Crystal  Space group  Theory  net magnetic moment μ [μB/atom]
TlBa2PbO6  Fm-3m  PBEsol  0.00